DFT-r2SCAN run on Li2VNbO6 in R-3 finished: electron effective mass = 0.60 m₀
DFT-PBE run on Cu2BiSbS4 in P21/m, +2.4% uniaxial strain along [010], other dimensions held finished: electron effective mass = 0.45 m₀
DFT-PBEsol run on InGa5Al2P8 in Cm (remark: doubtful) finished: electron effective mass = 0.17 m₀
rev-vdW-DF2 run on B6N5P in R32, P = 4 GPa finished: electron effective mass = 0.68 m₀
DFT-PBEsol run on In2GaAlO6 in Cm (remark: doubtful: the differences between the cells may be largely numerical noise or rounding) finished: electron effective mass = 0.25 m₀
LDA+U run on tetragonal BiFeO3, biaxially strained by -0.8% in the (001) plane finished: electron effective mass = 0.33 m₀
rev-vdW-DF2 run on MgSO4 in Cmcm, biaxially strained by -0.5% in the (001) plane finished: electron effective mass = 0.49 m₀
WC run on Li2NbAsO6 in R3 finished: electron effective mass = 1.06 m₀
DFT-PBEsol run on GeHf2O6 in C222, at 0.5 GPa finished: electron effective mass = 0.62 m₀
DFT-r2SCAN run on ordered Zr0.75Ti0.25Se2 in Pmm2 (remark: doubtful) finished: electron effective mass = 3.16 m₀
DFT (LDA) run on Al2GaAs3 in I-4m2 finished: electron effective mass = 0.10 m₀
DFT-PBEsol run on GaTaC2 in P63mc, on the lattice of GaVC2 (remark: doubtful: the gap is so narrow that the bands may be inverted) finished: electron effective mass = 0.50 m₀
r2SCAN+D3(BJ) run on ordered Ge0.5Si0.5O2 in C2, P = 12 GPa finished: electron effective mass = 0.51 m₀
AM05 run on Sn2Zn3O5 in Imm2 finished: electron effective mass = 0.53 m₀
vdW-DF-cx run on ordered Sn0.25Ge0.75O2 in Immm finished: electron effective mass = 0.17 m₀
PBE+D3 run on Cd6Te5Se in P31m finished: electron effective mass = 0.05 m₀